P at the Σ17 (530)[001] symmetric tilt grain boundary in bcc Mo, 1.15 solute atoms per nm² by RPBE (remark: the same calculation in r2SCAN missed its lab check) -> segregation energy from its most stable site in bulk Mo (negative if bound) (most stable site) -1.75 eV